DFT results

Q: What does DFT (r2SCAN) give for wolfram (W) (Pm$\bar{3}$n, no. 223)?
A: The imaginary dielectric function ε$_{2}$ (interband only) at 3 eV is 24 and the imaginary dielectric function ε$_{2}$ (interband only) at 5 eV is 14.